DFT results

crystal, space group, system, functional, remark, result
tetragonal Ru5ZnSi4, "P4/mmm, tetragonal", -, r2SCAN, -, lowest unscreened intraband plasma energy over electric-field directions 3.34 eV
triclinic Sc11Nb3O24, "P1, triclinic", "magnesium replacing scandium, Wyckoff position 1a at (0.3, 0.64, 0.83), chemical potentials most favourable to the defect", r2SCAN with HSE06 band edges, -, defect formation energy E^f for a mid-gap Fermi level 0.28 eV
monoclinic RbWO(P2O7), "P21/c, monoclinic", -, r2SCAN+U, -, square root of the a-axis mean-square displacement of Rb at 298 K 0.143 angstrom; root-mean-square displacement of rubidium atoms along b at 298 K 0.128 angstrom; rms vibrational amplitude of rubidium in the c direction at 298 K 0.136 angstrom; square root of the a-axis mean-square displacement of W at 298 K 0.070 angstrom; root-mean-square displacement of tungsten atoms along b at 298 K 0.087 angstrom; rms vibrational amplitude of tungsten in the c direction at 298 K 0.081 angstrom
monoclinic Gd(OH)2Cl, "P21/m, monoclinic", -, r2SCAN + spin-orbit coupling, -, MAE/V 0.18 MJ/m³; magnetocrystalline anisotropy energy 0.082 meV per magnetic atom
monoclinic MnAu3Zn4, "C2/m, monoclinic", -, r2SCAN, -, (Vxx − Vyy)/Vzz at the Mn site 0.08
monoclinic PbCo2(HPO3)3, "Cm, monoclinic", -, r2SCAN+U, -, root-mean-square displacement of Pb along one axis at 298 K 0.122 angstrom; root-mean-square displacement of Co along one axis at 298 K 0.087 angstrom; root-mean-square displacement of H along one axis at 298 K 0.156 angstrom; root-mean-square displacement of P along one axis at 298 K 0.081 angstrom; root-mean-square displacement of O along one axis at 298 K 0.115 angstrom
full-Heusler Mn2TiAl, -, -, r2SCAN, -, bulk elastic modulus 101 GPa
tetragonal CuMgO2, "I41/amd, tetragonal", -, r2SCAN, -, root-mean-square displacement of Cu along one axis at 298 K 0.073 angstrom; root-mean-square displacement of O along one axis at 298 K 0.075 angstrom
orthorhombic Ag14AuTe, "Amm2, orthorhombic", 197Au Mössbauer spectrum, r2SCAN, -, ΔEQ(Au) -0.87 mm/s; principal component of the electric field gradient at the gold site -7.87 ×10²¹ V/m²; (Vxx − Vyy)/Vzz at the Au site 0.51
Zn (0001) coating on TaN-ended Ta2N (11−21) (ε-Fe2N type), -, -, r2SCAN+rVV10, -, metal–substrate work of adhesion Wa (not exceeding 2σ_metal) 1.41 J m-2
PbSe (100)/SnS2 (0001), -, -, r2SCAN+rVV10 with HSE06 band edges, this method missed its lab check, conduction band offset of the film with respect to the substrate 0.11 eV
orthorhombic MnAg2Au, "Pmm2, orthorhombic", -, r2SCAN, -, magnitude of the Au quadrupole coupling constant 87.7 MHz; highest nuclear quadrupole resonance frequency of gold 44.5 MHz
monoclinic Mg5Au2, "C2/c, monoclinic", -, r2SCAN, -, principal component of the electric field gradient at the gold site -11.3 ×10²¹ V/m²; (Vxx − Vyy)/Vzz at the Au site 0.37; magnitude of the Au quadrupole coupling constant 149 MHz; highest nuclear quadrupole resonance frequency of gold 76.3 MHz
1T-ZrSe2, "P-3m1, trigonal", -, r2SCAN+rVV10 and r2SCAN, -, hole-polaron mass m_pol 0.90 m₀
LaBi3S6, P21/m, -, HSE06 + spin-orbit coupling, -, "thermopower S (undoped, T = 600 K) -192 μV/K"
trigonal Sb4SiTe7, "P-3m1, trigonal", CB electrons, r2SCAN + spin-orbit coupling, "The undoped crystal's own electrons and holes change the coefficient by 10 μV/K or more up to 10¹⁹ per cm³ at 300 K, up to 10¹⁹ at 600 K and up to 10²⁰ at 900 K, and the second set's often at heavier doping and lower temperature too. Those values, of which some even have their sign reversed, hang on the gap, and on giving electrons and holes the same relaxation time. r2SCAN usually makes a gap too narrow. HSE06 gives these bands a gap of 0.08 eV", "Seebeck coefficient (1e+18 cm⁻³ doping, 600 K) 73 μV/K; Seebeck coefficient (1e+19 cm⁻³ doping, 600 K) -11 μV/K; Seebeck coefficient (1e+20 cm⁻³ doping, 600 K) -133 μV/K"
La3CoGa2, C2/c, -, r2SCAN, -, Drude plasma energy ħΩ_p 2.46 eV; root-mean-square Fermi velocity 2.76 ×10⁵ m/s; product of electrical resistivity ρ and carrier mean free path λ 24.1 ×10⁻¹⁶ Ω m²; smallest intraband plasma frequency 2.39 eV; Drude plasma energy (maximum over directions) 2.59 eV; best-axis ρλ 21.5 ×10⁻¹⁶ Ω m²
tetragonal Ba2RhBiN, "P4/mmm, tetragonal", -, r2SCAN+rVV10, -, T_lum (film thickness 10 nm) 47 %
Sc2(SO4)3, R-3c, -, r2SCAN, -, slope of Eg versus pressure 39.1 meV/GPa; theoretical volume deformation potential of the band gap aV -1.58 eV; theoretical derivative of the smallest direct gap with respect to ln V -1.91 eV; modulus of hydrostatic compression 40.3 GPa
trigonal CeThIr2P2, "P-3m1, trigonal", -, r2SCAN, -, magnitude of the Ir quadrupole coupling constant 851 MHz; highest nuclear quadrupole resonance frequency of iridium 426 MHz; (Vxx − Vyy)/Vzz at the P site 0.05
cubic Ba2MgPtO6, "Fm-3m, cubic", -, r2SCAN, -, spin wave stiffness parameter Dsw 299 meV Å²; A_exch 1.8 pJ/m
tetragonal Fe3Ni, "I4/mmm, tetragonal", -, r2SCAN + spin-orbit coupling, -, MAE/V -0.075 MJ/m³; magnetocrystalline anisotropy energy -0.0055 meV per magnetic atom
Dion–Jacobson CsBa2Ta3O10, -, "tungsten replacing tantalum, 2h site at (0.5, 0.5, 0.21), under the most favorable growth conditions for the defect", r2SCAN with HSE06 band edges, further charges may be stable, defect formation energy E^f for a mid-gap Fermi level -1.06 eV
BaAg2MgV2O8, P-3, "La on Ba's site, in equilibrium with the phases into which the crystal would decompose", r2SCAN with HSE06 band edges, further charges may be stable, defect formation energy of the +1 charge state for EF at the valence band edge -0.83 eV; defect formation energy of the 0 charge state for EF at the valence band edge 2.76 eV
tetragonal PdPt2AgB, "P4/mmm, tetragonal", -, r2SCAN, -, principal component of the electric field gradient at the palladium site 2.19 ×10²¹ V/m²; magnitude of the Pd quadrupole coupling constant 35.0 MHz; highest nuclear quadrupole resonance frequency of palladium 10.5 MHz; principal component of the electric field gradient at the platinum site -11.1 ×10²¹ V/m²; (Vxx − Vyy)/Vzz at the Pt site 0.17
monoclinic Co(O2)F2, "P2/c, monoclinic", -, r2SCAN+U+rVV10, -, energy spacing ΔE between the α- and β-spin valence-band tops 0.00 eV
monoclinic Ba8RhPt2Au, "P2/m, monoclinic", -, r2SCAN, -, principal component of the electric field gradient at the platinum site 5.22 ×10²¹ V/m²; (Vxx − Vyy)/Vzz at the Pt site 0.97; principal component of the electric field gradient at the gold site 12.8 ×10²¹ V/m²; (Vxx − Vyy)/Vzz at the Au site 0.24
orthorhombic Zr2CuAu, "Pmma, orthorhombic", -, r2SCAN, -, principal component of the electric field gradient at the gold site -12.9 ×10²¹ V/m²; (Vxx − Vyy)/Vzz at the Au site 0.65
hexagonal Sc3PdAu2In3, "P-62m, hexagonal", -, r2SCAN, -, principal component of the electric field gradient at the gold site 25.6 ×10²¹ V/m²; (Vxx − Vyy)/Vzz at the Au site 0.00; magnitude of the Au quadrupole coupling constant 339 MHz; highest nuclear quadrupole resonance frequency of gold 169 MHz
a-SrO–1L WS2 interface, -, -, r2SCAN, a learned potential made the glass; this method failed its lab check, insulator mass density ρ 4.264 g cm⁻³; gate dielectric optical permittivity ε_opt 3.365
tetragonal Ca2CoCuN, "P4/mmm, tetragonal", -, r2SCAN, -, antiferromagnetic ordering temperature 308 K; magnetic transition temperature (MFA) 688 K; Curie–Weiss temperature -612 K; magnon energy bandwidth 317 meV
tetragonal Y3Pd2Au, "P4/mmm, tetragonal", -, r2SCAN, -, principal component of the electric field gradient at the gold site 0.43 ×10²¹ V/m²; (Vxx − Vyy)/Vzz at the Au site 0.00